Calculated properties

* wurtzite aluminum nitride in P6$_3$mc, Zn substitutional on Al, charge 0, spin 1/2, about C3v symmetry, nucleus: Al with 4 N at 1.89 to 1.90 Å, 4.91 Å from the atom with the most spin, mean of 3 alike: PBEsol on HSE06 geometries (remark: the isotropic part lacks core polarization) isotropic component of the aluminum-27 hyperfine interaction 0.97 MHz, ²⁷Al anisotropic hyperfine constant b (A∥ = a + 2b) 1.31 MHz
* α-alumina in R$\bar{3}$c, Co interstitial, charge +2, spin 3/2, about Ci symmetry, nucleus: Al with 6 O at 1.83 to 2.03 Å, 3.7 Å from the atom with the most spin, mean of 2 alike: HSE (remark: the isotropic part lacks core polarization) isotropic component of the aluminum-27 hyperfine interaction 1.07 MHz, ²⁷Al anisotropic hyperfine constant b (A∥ = a + 2b) 0.48 MHz